First-principles data

Crystal, System, Functional, Result
low quartz (SiO2), "B_{Si}-C_{O} complex, charge 0, C1 symmetry, local vibrational mode: the 2nd highest of 3, shared by the defect's C and B", DFT-r2SCAN, fraction of the mode's kinetic energy localized on the defect's B atom 0.48; fraction of the mode's kinetic energy on one O atom 1.36 Å from the defect B atom 0.29; fraction of the mode's kinetic energy localized on the defect's C atom 0.12; fraction of the mode's kinetic energy on one O atom 1.40 Å from the defect C atom 0.04; angle between the c axis and the displacement of the defect B atom 27 deg
Si, "In_{Si}-O_{i} complex, charge 0, Cs symmetry, local vibrational mode: the 2nd highest of 2, mostly of atoms other than the defect's O", DFT-r2SCAN, kinetic energy distribution (KED) fraction for one silicon atom 1.63 Å from the defect's oxygen 0.49; kinetic energy distribution (KED) fraction for one silicon atom 1.62 Å from the defect's oxygen 0.42; fraction of the mode's kinetic energy localized on the defect's O atom 0.06
monoclinic HfO2, "Sn_{Hf}-O_{i} complex, charge 0, at a 3-fold site of O, C1 symmetry, local vibrational mode: the only one, mainly a stretch of O-O", DFT-r2SCAN, fraction of the mode's kinetic energy localized on the defect's O atom 0.50; normalised kinetic energy distribution (KED) weight in the mode for a neighbouring O atom 1.48 Å away from the defect's O 0.49